DFT results

Ba8Bi4O3 in I4/mmm by r2SCAN+rVV10 → mean Bader charge (Ba) 1.33 e, mean Bader charge (Bi) -1.56 e, mean Bader charge (O) -1.46 e
Sc2ZrNi4Ge2Si2 in Immm, #71 by DFT-r2SCAN → nearest neighbours (Ni–Si) 2.31 Å, nearest neighbours (Ni–Ge) 2.39 Å, nearest neighbours (Sc–Ge) 2.77 Å, nearest neighbours (Zr–Si) 2.78 Å
K2GeSi6O15 in Cc by DFT-r2SCAN → nearest neighbours (Si–O) 1.58 Å, nearest neighbours (Ge–O) 1.86 Å, nearest neighbours (K–O) 2.66 Å
Nb32N3 in P2/m, #10 by DFT-r2SCAN → states at the Fermi level 0.91 per eV per atom
Fe4CoB2P in I4/mcm, #140 by DFT-r2SCAN (remark: metallic, and in good metals electrons carry most of the heat) → bulk over shear modulus 1.95, longitudinal sound speed 6.65 km/s, transverse sound speed 3.67 km/s, mean sound speed 4.09 km/s, Debye temperature 576 K, minimum lattice thermal conductivity 1.7 W/(m K)
Sr2Pd2ZnAl in Ibam, #72 by DFT-r2SCAN → field gradient Vzz (Al) 0.59 ×10²¹ V/m², field gradient's asymmetry (Al) 0.45, quadrupole coupling size (Al) 2.11 MHz, highest NQR line (Al) 0.610 MHz
Ca2PtAu in Fm-3m, #225 by DFT-r2SCAN → mean Bader basin volume (Ca) 13.1 Å³, mean Bader basin volume (Pt) 32.1 Å³, mean Bader basin volume (Au) 30.1 Å³
CaPdCu4 in F-43m, #216 by DFT-r2SCAN → interband ε2 (0.5 eV) 4.6, interband ε2 (0.75 eV) 47, interband ε2 (1 eV) 89, interband ε2 (1.25 eV) 39, interband ε2 (1.5 eV) 18, interband ε2 (2 eV) 14
Mn2Pd3Pt2 in C2/m, #12 by DFT-r2SCAN → states at the Fermi level per eV per atom of its element (Mn 3d) 0.27, states at the Fermi level per eV per atom of its element (Pd 4d) 0.80, states at the Fermi level per eV per atom of its element (Pt 5d) 0.97
Na2PtF6 in P321 by DFT-r2SCAN → electron mass (along c) 22 m_e
Hf3Fe in Immm, #71 by DFT-r2SCAN → magnetic moment 0.00 μB per atom
K2PtO2 in Immm by r2SCAN shifted to the HSE06 gap → onset of direct absorption at 1 per μm 4.36 eV, calculated onset above band gap 0.81 eV, onset of direct absorption at 10 per μm 4.72 eV, direct absorption at 589 nm 0.00 per μm, efficiency of an ideal solar cell 0.5 μm thick by direct absorption 0.1 %
Mo2FeB2 in P4/mbm, #127 by DFT-r2SCAN → resistivity times mean free path along worst axis 14.0 ×10⁻¹⁶ Ω m²
Sc12Ni6Ga in Im-3, #204 by DFT-r2SCAN → states at the Fermi level 0.88 per eV per atom
(NH4)2Cu(PO3F)2·2H2O in C2/m, #12 by r2SCAN+rVV10 → hole mass (along c) 8.2 m_e, hole mass (along b) 41 m_e
CaLaCu4Si2 in P-6m2, #187 by DFT-r2SCAN → shear modulus 41.1 GPa, Young's modulus 105 GPa, Poisson ratio 0.28, density 5.57 g/cm³, hydrostatic bulk modulus 74.5 GPa, universal anisotropy index 1.4